Computed values

compound  space group  system  method  remark  result
La2Si4CN6  Pnma  neutral C vacancy, C-rich  r2SCAN  Another defect let the crystal relax to a form that is 2 meV per atom lower, so the crystal is unstable at 0 K, and these numbers are for the undistorted form  defect formation enthalpy ΔHf 5.07 eV
aluminium nitride  -  Ge_Al-N_i complex  HSE06  the host may rearrange around Ge_Al–N_i(-4); Ge_Al–N_i(-4) may not be converged  (2-/4-) transition level above the valence band 5.40 eV; (2-/4-) transition level below the conduction band 0.20 eV